PBEsol ΔSCF on r2SCAN+rVV10 geometries predicts that a surface Co atom (bonded to 9 Co, and to Cl and Zr of the adsorbate; 0.1 Å above the adsorbate-free surface's top heavy atom; one of 2 alike) beside intact adsorbed ZrCl4 on clean Co(0001) (surface concentration Γ = 1.19 nm⁻²) (remark: its lab check passed, but had no case like this; its calibration, in a metal, may not carry over; about the mean of a spin-split line) has a Co 2p3/2 BE (vs. E_F, one-point calibration to experiment) of 778.18 eV.